Relaxed structures from a DFT study of these cases, among others:
- the reaction Al(CH3)2* + F* + CH4(g) → Al(CH3)3* + HF(g) at a top Al atom (originally bonded to 6 F) on α-AlF3(01-12) at its sixfold site
- the reaction Al(CH3)3* → Al vacancy + Al(CH3)3(g) at a top Al atom (originally bonded to 6 F) on α-AlF3(01-12) at its sixfold site
- the reaction Al* + 3 F* → Al vacancy + AlF3(g) at a top Al atom (originally bonded to 6 F) on α-AlF3(01-12) at its sixfold site
- the reaction Al* + 3 F* + 3 CH4(g) → Al vacancy + Al(CH3)3(g) + 3 HF(g) at a top Al atom (originally bonded to 6 F) on α-AlF3(01-12) at its sixfold site
- the vacancy left by removing a top Al atom (originally bonded to 6 F) and 3 F on α-AlF3(01-12) at its sixfold site
- the etch reaction AlF3(s) + 3 CH4(g) → Al(CH3)3(g) + 3 HF(g) of bulk AlF3 (R-3c)
- gaseous Al(CH3)3
- the reaction Al(CH3)2* + F* + Al(CH3)3(g) → Al(CH3)3* + AlF(CH3)2(g) at a top Al atom (originally bonded to 6 F) on α-AlF3(01-12) at its sixfold site

They can include metastable forms and reference structures, such as a clean host or a free molecule. Learned potentials proposed many of the starting structures, and made any amorphous part.

A slab (Al48C3F141H9), relaxed in r2SCAN+rVV10 with the first 56 atoms held:
201
Lattice="13.872 0 0 0.5614 13.8607 0 0 0 30" pbc="T T F"
F 6.68 0.451 6
F 13.616 0.451 6.001
F 3.353 3.916 6
F 10.285 3.914 6.001
F 6.958 7.379 6.001
F 13.898 7.383 6
F 3.633 10.847 6
F 10.57 10.849 6
F 1.965 0.369 7.363
F 8.901 0.369 7.363
F 3.991 1.794 7.396
F 10.927 1.794 7.397
F 5.574 3.834 7.363
F 12.509 3.834 7.362
F 0.663 5.26 7.395
F 7.6 5.259 7.396
F 2.246 7.3 7.363
F 9.181 7.299 7.362
F 4.272 8.725 7.396
F 11.207 8.725 7.395
F 5.854 10.765 7.363
F 12.791 10.765 7.363
F 0.944 12.19 7.396
F 7.88 12.19 7.396
Al 0.153 0.141 7.579
Al 7.089 0.141 7.579
Al 3.762 3.606 7.579
Al 10.697 3.606 7.58
Al 0.434 7.072 7.579
Al 7.37 7.071 7.579
Al 4.042 10.536 7.579
Al 10.978 10.537 7.579
Al 3.605 0.18 7.966
Al 10.541 0.18 7.967
Al 0.277 3.646 7.966
Al 7.214 3.645 7.967
Al 3.886 7.111 7.966
Al 10.822 7.111 7.965
Al 0.559 10.576 7.966
Al 7.494 10.576 7.966
F 6.93 1.913 8.076
F 13.866 1.913 8.076
F 2.002 3.298 8.083
F 8.938 3.297 8.086
F 3.603 5.378 8.076
F 10.539 5.378 8.075
F 5.611 6.763 8.085
F 12.546 6.763 8.082
F 7.211 8.843 8.075
F 14.147 8.843 8.077
F 2.283 10.227 8.084
F 9.219 10.228 8.083
F 3.883 12.308 8.076
F 10.819 12.308 8.077
F 5.891 13.693 8.084
F 12.827 13.693 8.084
F 4.143 3.342 9.421
F 11.066 3.354 9.435
F 0.81 6.802 9.418
F 7.744 6.805 9.421
F 11.347 10.245 9.427
F 4.422 10.277 9.422
F 1.107 13.737 9.434
F 8.003 13.746 9.435
F 3.326 0.6 9.628
F 10.251 0.589 9.618
F 6.904 4.077 9.612
F 13.832 4.07 9.608
F 3.568 7.539 9.615
F 10.512 7.516 9.625
F 7.18 11.013 9.607
F 14.11 11.005 9.609
F 2.131 4.076 10.842
F 7.874 8.949 10.846
F 11.515 12.378 10.837
F 12.415 0.593 10.869
F 0.681 2.01 10.905
F 7.599 2.021 10.897
F 9.067 4.07 10.912
F 4.269 5.493 10.889
F 11.196 5.463 10.944
F 5.728 7.543 10.883
F 12.662 7.519 10.887
F 0.949 8.942 10.852
F 2.415 11 10.861
F 9.35 10.981 10.91
F 4.564 12.424 10.908
F 5.475 0.612 10.982
Al 3.873 3.751 11.134
Al 0.547 7.207 11.129
Al 7.481 7.217 11.134
Al 4.159 10.682 11.135
Al 11.109 10.671 11.145
Al 0.272 0.271 11.164
Al 7.235 0.275 11.174
Al 10.817 3.711 11.175
Al 0.418 3.748 11.331
Al 7.344 3.756 11.339
Al 0.7 10.671 11.326
Al 7.623 10.677 11.325
Al 10.707 0.244 11.377
Al 3.747 0.292 11.38
Al 4.016 7.221 11.351
Al 10.952 7.197 11.367
F 10.426 2.019 11.602
F 3.484 2.055 11.622
F 5.586 3.434 11.598
F 12.548 3.403 11.598
F 7.087 5.526 11.602
F 14.035 5.514 11.599
F 2.263 6.897 11.617
F 9.194 6.902 11.624
F 3.762 8.985 11.615
F 10.719 8.969 11.645
F 5.868 10.349 11.597
F 12.827 10.326 11.608
F 7.371 12.432 11.612
F 14.33 12.422 11.616
F 2.557 13.82 11.636
F 9.499 13.772 11.57
F 13.827 0.7 12.925
F 10.537 4.078 12.95
F 3.554 4.209 12.876
F 7.184 7.705 12.876
F 14.105 7.692 12.864
F 3.862 11.149 12.882
F 10.838 11.165 12.91
F 7.075 0.737 12.951
F 0.866 3.516 13.025
F 7.702 3.515 13.048
F 7.96 10.333 13.031
F 1.136 10.36 13.031
F 11.603 13.814 13.032
F 4.116 0.043 13.121
F 11.322 6.891 13.097
F 4.403 6.955 13.075
F 12.681 4.228 14.233
F 8.134 12.503 14.195
F 12.971 11.064 14.277
F 1.226 12.523 14.326
F 5.686 4.147 14.388
F 0.989 5.65 14.365
F 7.836 5.651 14.396
F 2.397 7.624 14.429
F 11.586 8.996 14.355
F 4.545 9.093 14.402
F 2.119 0.629 14.539
F 4.244 2.165 14.507
Al 3.951 3.91 14.531
Al 0.659 7.367 14.505
Al 7.585 7.382 14.525
F 9.339 7.571 14.475
Al 11.264 10.678 14.517
Al 4.259 10.821 14.528
F 6.007 11.033 14.498
Al 0.377 0.428 14.595
Al 10.956 3.91 14.642
Al 7.322 0.377 14.65
H 9.648 0.092 14.76
Al 0.515 3.927 14.829
Al 0.849 10.797 14.821
Al 7.798 10.805 14.825
H 12.086 0.066 14.859
Al 7.451 3.899 14.866
Al 11.121 7.302 14.931
Al 4.159 7.353 14.912
F 9.575 10.408 14.911
Al 3.885 0.403 14.969
F 7.129 2.104 15.041
F 0.252 2.153 14.999
F 9.222 3.622 15.027
F 5.682 0.054 15.146
F 2.327 3.615 15.113
F 3.84 5.564 15.138
F 12.927 6.995 15.11
F 5.957 7.064 15.105
F 0.496 9.017 15.102
F 2.629 10.491 15.105
F 10.801 5.549 15.243
F 7.46 9.024 15.163
F 4.128 12.453 15.153
F 11.325 2.454 15.378
C 9.096 0.257 15.694
C 12.646 0.052 15.807
F 11.296 11.765 15.909
H 9.182 1.227 16.175
H 13.584 12.975 16.229
H 9.232 13.275 16.252
H 12.679 0.973 16.381
F 14.029 4.335 16.408
F 0.485 11.218 16.411
F 7.727 11.374 16.403
F 7.162 4.282 16.465
F 3.881 7.789 16.495
F 10.875 7.848 16.487
F 3.644 0.758 16.578
Al 11.406 13.414 16.636
C 11.304 13.41 18.55
H 10.388 12.931 18.905
H 10.759 0.562 18.962
H 12.148 12.87 18.987

A slab (Al48C3F141H9), relaxed in r2SCAN+rVV10 with the first 56 atoms held:
201
Lattice="13.872 0 0 0.5614 13.8607 0 0 0 30" pbc="T T F"
F 6.68 0.451 6
F 13.616 0.451 6.001
F 3.353 3.916 6
F 10.285 3.914 6.001
F 6.958 7.379 6.001
F 13.898 7.383 6
F 3.633 10.847 6
F 10.57 10.849 6
F 1.965 0.369 7.363
F 8.901 0.369 7.363
F 3.991 1.794 7.396
F 10.927 1.794 7.397
F 5.574 3.834 7.363
F 12.509 3.834 7.362
F 0.663 5.26 7.395
F 7.6 5.259 7.396
F 2.246 7.3 7.363
F 9.181 7.299 7.362
F 4.272 8.725 7.396
F 11.207 8.725 7.395
F 5.854 10.765 7.363
F 12.791 10.765 7.363
F 0.944 12.19 7.396
F 7.88 12.19 7.396
Al 0.153 0.141 7.579
Al 7.089 0.141 7.579
Al 3.762 3.606 7.579
Al 10.697 3.606 7.58
Al 0.434 7.072 7.579
Al 7.37 7.071 7.579
Al 4.042 10.536 7.579
Al 10.978 10.537 7.579
Al 3.605 0.18 7.966
Al 10.541 0.18 7.967
Al 0.277 3.646 7.966
Al 7.214 3.645 7.967
Al 3.886 7.111 7.966
Al 10.822 7.111 7.965
Al 0.559 10.576 7.966
Al 7.494 10.576 7.966
F 6.93 1.913 8.076
F 13.866 1.913 8.076
F 2.002 3.298 8.083
F 8.938 3.297 8.086
F 3.603 5.378 8.076
F 10.539 5.378 8.075
F 5.611 6.763 8.085
F 12.546 6.763 8.082
F 7.211 8.843 8.075
F 14.147 8.843 8.077
F 2.283 10.227 8.084
F 9.219 10.228 8.083
F 3.883 12.308 8.076
F 10.819 12.308 8.077
F 5.891 13.693 8.084
F 12.827 13.693 8.084
F 4.14 3.341 9.42
F 11.067 3.366 9.441
F 0.806 6.796 9.419
F 7.744 6.81 9.423
F 4.425 10.273 9.42
F 11.346 10.251 9.426
F 1.118 13.733 9.427
F 8.014 13.749 9.435
F 3.317 0.602 9.627
F 10.248 0.588 9.618
F 6.903 4.079 9.611
F 13.825 4.065 9.609
F 3.563 7.539 9.614
F 10.512 7.502 9.629
F 7.176 11.011 9.608
F 14.109 11.005 9.607
F 12.422 0.595 10.842
F 2.123 4.067 10.838
F 2.413 10.995 10.846
F 11.519 12.383 10.844
F 5.479 0.618 10.948
F 0.68 2.005 10.918
F 7.603 2.028 10.895
F 9.067 4.08 10.919
F 4.261 5.492 10.888
F 5.722 7.545 10.879
F 12.658 7.513 10.891
F 0.945 8.934 10.851
F 7.871 8.955 10.855
F 9.347 10.989 10.894
F 4.56 12.424 10.899
F 11.193 5.465 10.99
Al 0.272 0.262 11.146
Al 3.869 3.75 11.132
Al 0.542 7.204 11.129
Al 7.476 7.224 11.136
Al 4.158 10.681 11.133
Al 11.104 10.676 11.149
Al 7.241 0.281 11.174
Al 10.811 3.713 11.184
Al 0.413 3.745 11.327
Al 7.34 3.762 11.338
Al 0.7 10.663 11.322
Al 7.625 10.685 11.334
Al 10.714 0.247 11.375
Al 3.76 0.291 11.371
Al 4.012 7.221 11.351
Al 10.945 7.209 11.38
F 10.426 2.021 11.591
F 3.486 2.052 11.624
F 5.579 3.439 11.598
F 12.545 3.402 11.606
F 7.08 5.532 11.597
F 14.035 5.508 11.604
F 2.258 6.893 11.616
F 9.188 6.908 11.632
F 3.76 8.984 11.616
F 10.712 8.975 11.634
F 12.827 10.325 11.597
F 5.866 10.357 11.602
F 7.372 12.441 11.61
F 14.337 12.419 11.611
F 2.56 13.826 11.645
F 9.507 13.783 11.586
F 7.048 0.742 12.94
F 13.798 0.682 12.919
F 3.518 4.211 12.868
F 7.168 7.712 12.875
F 14.096 7.674 12.869
F 3.836 11.155 12.873
F 10.812 11.156 12.898
F 11.112 0.002 13.023
F 0.85 3.519 13.034
F 7.697 3.529 13.044
F 10.53 4.039 12.977
F 1.159 10.346 13.02
F 7.976 10.365 13.041
F 4.179 0.039 13.1
F 4.396 6.95 13.076
F 11.315 6.953 13.119
F 12.99 11.028 14.2
F 12.647 4.099 14.277
F 5.657 4.206 14.327
F 1.266 12.521 14.287
F 8.111 12.532 14.259
F 2.194 0.662 14.405
F 0.922 5.63 14.445
F 7.807 5.669 14.391
F 2.374 7.588 14.403
F 4.507 9.095 14.404
F 5.982 11.039 14.443
Al 0.502 0.398 14.52
F 4.268 2.185 14.489
Al 3.939 3.92 14.518
Al 0.636 7.369 14.515
Al 7.56 7.399 14.529
F 9.317 7.581 14.497
F 11.522 9.072 14.47
Al 4.243 10.831 14.52
Al 7.319 0.417 14.642
Al 11.235 10.801 14.552
Al 10.903 3.888 14.686
H 11.3 1.552 14.752
Al 0.515 3.886 14.835
Al 0.83 10.794 14.804
Al 7.772 10.837 14.85
Al 3.931 0.414 14.946
Al 7.392 3.917 14.855
Al 4.135 7.353 14.911
H 11.416 12.945 14.887
F 0.258 2.084 14.972
F 7.033 2.151 15.013
F 9.168 3.66 15.041
Al 11.09 7.345 14.958
F 9.55 10.476 14.984
F 2.314 3.594 15.11
F 3.805 5.56 15.145
F 12.901 7.033 15.126
F 5.93 7.078 15.115
F 0.512 9.016 15.112
F 7.437 9.039 15.144
F 2.613 10.516 15.117
F 4.123 12.473 15.136
F 5.688 0.075 15.183
F 10.813 5.549 15.22
F 8.82 0.493 15.388
C 11.249 2.129 15.686
F 13.224 0.038 15.802
C 11.378 12.396 15.842
H 10.314 2.091 16.241
H 12.166 2.421 16.199
H 12.271 11.926 16.272
F 13.972 4.171 16.431
F 7.075 4.317 16.446
F 7.581 11.319 16.438
F 14.284 11.256 16.366
H 10.44 12.384 16.387
F 3.566 0.791 16.527
F 3.82 7.784 16.489
F 10.838 7.769 16.549
Al 11.622 0.262 16.607
C 11.714 0.404 18.517
H 12.338 1.244 18.833
H 10.727 0.55 18.962
H 12.697 13.358 18.957

A slab (Al48C3F141H9), relaxed in r2SCAN+rVV10 with the first 56 atoms held:
201
Lattice="13.872 0 0 0.5614 13.8607 0 0 0 30" pbc="T T F"
F 6.68 0.451 6
F 13.616 0.451 6.001
F 3.353 3.916 6
F 10.285 3.914 6.001
F 6.958 7.379 6.001
F 13.898 7.383 6
F 3.633 10.847 6
F 10.57 10.849 6
F 1.965 0.369 7.363
F 8.901 0.369 7.363
F 3.991 1.794 7.396
F 10.927 1.794 7.397
F 5.574 3.834 7.363
F 12.509 3.834 7.362
F 0.663 5.26 7.395
F 7.6 5.259 7.396
F 2.246 7.3 7.363
F 9.181 7.299 7.362
F 4.272 8.725 7.396
F 11.207 8.725 7.395
F 5.854 10.765 7.363
F 12.791 10.765 7.363
F 0.944 12.19 7.396
F 7.88 12.19 7.396
Al 0.153 0.141 7.579
Al 7.089 0.141 7.579
Al 3.762 3.606 7.579
Al 10.697 3.606 7.58
Al 0.434 7.072 7.579
Al 7.37 7.071 7.579
Al 4.042 10.536 7.579
Al 10.978 10.537 7.579
Al 3.605 0.18 7.966
Al 10.541 0.18 7.967
Al 0.277 3.646 7.966
Al 7.214 3.645 7.967
Al 3.886 7.111 7.966
Al 10.822 7.111 7.965
Al 0.559 10.576 7.966
Al 7.494 10.576 7.966
F 6.93 1.913 8.076
F 13.866 1.913 8.076
F 2.002 3.298 8.083
F 8.938 3.297 8.086
F 3.603 5.378 8.076
F 10.539 5.378 8.075
F 5.611 6.763 8.085
F 12.546 6.763 8.082
F 7.211 8.843 8.075
F 14.147 8.843 8.077
F 2.283 10.227 8.084
F 9.219 10.228 8.083
F 3.883 12.308 8.076
F 10.819 12.308 8.077
F 5.891 13.693 8.084
F 12.827 13.693 8.084
F 4.143 3.347 9.422
F 11.073 3.341 9.429
F 0.813 6.819 9.426
F 7.746 6.809 9.422
F 11.363 10.214 9.397
F 4.412 10.28 9.433
F 1.117 13.738 9.425
F 8.004 13.748 9.44
F 3.319 0.605 9.625
F 10.241 0.597 9.613
F 6.907 4.074 9.614
F 13.836 4.079 9.61
F 3.571 7.542 9.617
F 10.507 7.515 9.619
F 7.17 10.994 9.613
F 14.113 10.998 9.618
F 12.418 0.606 10.819
F 11.502 12.363 10.769
F 0.688 2.025 10.893
F 7.603 2.022 10.905
F 2.133 4.085 10.852
F 9.075 4.063 10.903
F 11.199 5.449 10.91
F 4.274 5.501 10.887
F 5.731 7.547 10.888
F 12.665 7.519 10.882
F 7.878 8.947 10.869
F 0.938 8.963 10.905
F 2.399 10.997 10.917
F 9.345 10.968 10.857
F 4.555 12.423 10.901
F 5.474 0.606 10.96
Al 0.266 0.292 11.145
Al 3.879 3.757 11.136
Al 0.549 7.217 11.141
Al 7.483 7.213 11.135
Al 4.162 10.686 11.148
Al 11.095 10.664 11.082
Al 7.237 0.276 11.188
Al 10.821 3.696 11.165
Al 0.422 3.756 11.336
Al 7.353 3.753 11.345
Al 10.955 7.177 11.348
Al 7.631 10.675 11.343
Al 10.717 0.23 11.365
Al 3.748 0.297 11.371
Al 4.019 7.225 11.356
Al 0.677 10.697 11.356
F 10.442 2.009 11.611
F 3.488 2.062 11.619
F 5.592 3.44 11.607
F 12.553 3.412 11.606
F 7.091 5.526 11.6
F 14.037 5.522 11.607
F 2.264 6.909 11.624
F 9.2 6.891 11.617
F 3.769 8.989 11.621
F 10.72 8.957 11.619
F 12.797 10.346 11.617
F 5.879 10.354 11.629
F 7.381 12.423 11.613
F 14.314 12.451 11.611
F 2.55 13.833 11.628
F 9.504 13.772 11.574
F 10.791 11.145 12.84
F 7.04 0.73 12.947
F 13.805 0.751 12.904
F 10.546 4.085 12.94
F 3.553 4.234 12.868
F 7.187 7.699 12.877
F 14.099 7.703 12.877
F 3.853 11.159 12.886
F 0.842 3.511 13.045
F 11.683 13.721 12.968
F 4.132 0.039 13.099
F 7.741 3.543 13.053
F 11.353 6.822 13.062
F 4.395 6.969 13.086
F 8.064 10.353 13.061
F 0.961 10.457 13.117
F 11.553 8.936 14.232
F 8.052 12.504 14.221
F 0.966 5.659 14.334
F 2.118 0.623 14.413
F 4.259 2.194 14.449
F 12.671 4.093 14.377
F 5.701 4.225 14.356
F 7.867 5.652 14.431
F 9.372 7.539 14.384
F 4.516 9.103 14.41
Al 11.23 10.584 14.376
F 1.125 12.574 14.423
Al 0.382 0.48 14.549
Al 3.983 3.937 14.516
Al 0.649 7.384 14.521
Al 7.614 7.385 14.52
F 2.38 7.639 14.474
Al 4.249 10.838 14.534
F 5.998 11 14.459
Al 10.934 3.783 14.612
F 12.784 11.188 14.647
Al 7.302 0.417 14.675
H 9.766 0.208 14.874
Al 3.877 0.432 14.934
F 11.234 2.088 14.85
Al 0.57 3.936 14.864
Al 7.446 3.899 14.877
Al 11.116 7.207 14.881
Al 4.165 7.37 14.93
Al 7.778 10.858 14.86
F 7.001 2.17 14.997
Al 0.823 10.845 14.955
F 0.328 2.158 15.092
F 2.365 3.635 15.102
F 9.239 3.551 15.08
F 3.85 5.586 15.144
F 12.917 6.978 15.105
F 5.983 7.12 15.107
F 0.439 9.044 15.114
F 7.6 9.042 15.138
F 2.607 10.514 15.078
F 9.731 10.722 15.137
F 5.641 0.087 15.159
F 10.804 5.458 15.202
F 4.128 12.47 15.151
F 12.841 0.249 15.533
C 8.998 0.368 15.642
H 9.136 1.304 16.193
H 9.534 13.384 16.326
F 0.281 4.407 16.439
F 10.846 7.827 16.403
F 3.523 0.847 16.506
Al 11.404 0.894 16.52
F 7.166 4.3 16.472
F 3.899 7.8 16.514
F 7.605 11.286 16.456
F 0.595 11.213 16.554
H 11.549 12.197 16.85
H 12.357 3.211 17.224
C 11.531 2.559 17.528
H 10.603 3.144 17.467
C 11.756 13.068 17.483
H 12.686 12.83 18.009
H 10.955 13.111 18.225
H 11.677 2.373 18.596

A slab (Al48C3F141H9), relaxed in r2SCAN+rVV10 with the first 56 atoms held:
201
Lattice="13.872 0 0 0.5614 13.8607 0 0 0 30" pbc="T T F"
F 6.68 0.451 6
F 13.616 0.451 6.001
F 3.353 3.916 6
F 10.285 3.914 6.001
F 6.958 7.379 6.001
F 13.898 7.383 6
F 3.633 10.847 6
F 10.57 10.849 6
F 1.965 0.369 7.363
F 8.901 0.369 7.363
F 3.991 1.794 7.396
F 10.927 1.794 7.397
F 5.574 3.834 7.363
F 12.509 3.834 7.362
F 0.663 5.26 7.395
F 7.6 5.259 7.396
F 2.246 7.3 7.363
F 9.181 7.299 7.362
F 4.272 8.725 7.396
F 11.207 8.725 7.395
F 5.854 10.765 7.363
F 12.791 10.765 7.363
F 0.944 12.19 7.396
F 7.88 12.19 7.396
Al 0.153 0.141 7.579
Al 7.089 0.141 7.579
Al 3.762 3.606 7.579
Al 10.697 3.606 7.58
Al 0.434 7.072 7.579
Al 7.37 7.071 7.579
Al 4.042 10.536 7.579
Al 10.978 10.537 7.579
Al 3.605 0.18 7.966
Al 10.541 0.18 7.967
Al 0.277 3.646 7.966
Al 7.214 3.645 7.967
Al 3.886 7.111 7.966
Al 10.822 7.111 7.965
Al 0.559 10.576 7.966
Al 7.494 10.576 7.966
F 6.93 1.913 8.076
F 13.866 1.913 8.076
F 2.002 3.298 8.083
F 8.938 3.297 8.086
F 3.603 5.378 8.076
F 10.539 5.378 8.075
F 5.611 6.763 8.085
F 12.546 6.763 8.082
F 7.211 8.843 8.075
F 14.147 8.843 8.077
F 2.283 10.227 8.084
F 9.219 10.228 8.083
F 3.883 12.308 8.076
F 10.819 12.308 8.077
F 5.891 13.693 8.084
F 12.827 13.693 8.084
F 4.139 3.338 9.423
F 11.067 3.355 9.436
F 0.809 6.794 9.42
F 7.745 6.8 9.42
F 4.422 10.273 9.42
F 11.347 10.255 9.426
F 1.113 13.733 9.426
F 8.003 13.746 9.434
F 3.332 0.599 9.631
F 10.254 0.605 9.617
F 6.9 4.073 9.613
F 13.834 4.065 9.613
F 3.566 7.534 9.616
F 10.508 7.524 9.621
F 7.178 11.019 9.605
F 14.117 11.002 9.61
F 7.872 8.948 10.834
F 11.528 12.391 10.825
F 12.418 0.599 10.858
F 0.68 2.005 10.904
F 7.599 2.019 10.892
F 2.127 4.063 10.857
F 9.063 4.068 10.906
F 4.265 5.484 10.892
F 11.197 5.477 10.926
F 5.726 7.533 10.874
F 12.666 7.517 10.885
F 0.953 8.933 10.856
F 2.418 10.996 10.857
F 9.35 10.99 10.901
F 4.564 12.42 10.904
F 5.481 0.61 11.003
Al 0.273 0.263 11.146
Al 3.872 3.742 11.137
Al 0.547 7.201 11.132
Al 7.48 7.218 11.132
Al 4.16 10.675 11.134
Al 7.245 0.272 11.17
Al 10.815 3.728 11.169
Al 11.111 10.684 11.151
Al 0.415 3.739 11.339
Al 7.343 3.753 11.341
Al 0.704 10.662 11.331
Al 7.626 10.675 11.322
Al 10.714 0.249 11.374
Al 3.75 0.282 11.383
Al 4.016 7.214 11.351
Al 10.95 7.214 11.362
F 3.488 2.045 11.627
F 10.434 2.032 11.619
F 5.584 3.432 11.603
F 12.544 3.407 11.604
F 7.091 5.523 11.605
F 14.042 5.503 11.614
F 2.265 6.886 11.616
F 9.192 6.907 11.623
F 3.766 8.977 11.618
F 10.713 8.981 11.63
F 5.868 10.348 11.587
F 12.831 10.326 11.6
F 7.377 12.434 11.615
F 14.334 12.421 11.612
F 2.556 13.82 11.636
F 9.511 13.771 11.56
F 13.815 0.7 12.904
F 3.537 4.195 12.88
F 10.529 4.152 12.927
F 7.164 7.72 12.868
F 14.105 7.67 12.868
F 3.862 11.145 12.881
F 10.843 11.206 12.891
F 7.129 0.74 12.954
F 7.951 10.326 13.022
F 1.16 10.35 13.027
F 11.618 13.832 13.037
F 4.107 0.017 13.126
F 0.849 3.476 13.05
F 7.698 3.488 13.055
F 4.414 6.94 13.074
F 11.32 6.931 13.091
F 12.685 4.198 14.231
F 13.011 11.072 14.228
F 8.132 12.485 14.203
F 11.548 9.077 14.311
F 1.255 12.513 14.313
H 11.174 1.62 14.408
F 5.67 4.02 14.383
F 7.695 5.657 14.363
F 2.391 7.58 14.38
F 4.519 9.077 14.415
Al 0.353 0.362 14.547
F 4.195 2.127 14.473
Al 3.925 3.869 14.531
F 0.949 5.627 14.458
Al 0.654 7.364 14.513
Al 7.548 7.388 14.52
F 9.306 7.529 14.48
Al 4.26 10.811 14.526
Al 11.27 10.807 14.54
F 6.005 11.009 14.465
Al 7.428 0.326 14.624
F 2.098 0.601 14.586
Al 10.94 3.999 14.625
Al 0.842 10.798 14.829
Al 7.795 10.789 14.83
Al 0.499 3.871 14.85
Al 7.429 3.892 14.866
Al 4.135 7.332 14.908
Al 11.113 7.403 14.914
F 9.553 10.437 14.877
Al 3.91 0.38 14.971
F 0.175 2.042 15.047
F 9.193 3.882 15.03
F 5.758 0.117 15.121
F 7.426 2.023 15.099
F 2.298 3.572 15.127
F 3.853 5.521 15.125
F 5.923 7.096 15.138
F 12.916 7.065 15.117
F 0.534 9.017 15.113
F 2.633 10.506 15.108
F 7.456 9.018 15.166
F 4.171 12.445 15.168
F 9.125 0.152 15.262
F 10.882 5.632 15.254
C 11.128 2.174 15.355
F 13.251 13.776 15.358
H 10.194 2.114 15.899
Al 10.901 0.035 15.977
H 12.015 2.141 15.977
C 11.356 11.7 16.331
F 13.964 4.187 16.437
F 0.502 11.26 16.403
F 7.671 11.35 16.403
F 7.066 4.221 16.46
F 3.793 7.733 16.488
F 10.861 7.971 16.465
H 11.498 10.611 16.535
F 3.71 0.758 16.577
H 10.443 11.871 16.904
H 12.248 12.019 16.88
C 10.843 0.403 17.883
H 10.587 1.439 18.117
H 11.829 0.218 18.322
H 10.705 13.624 18.426
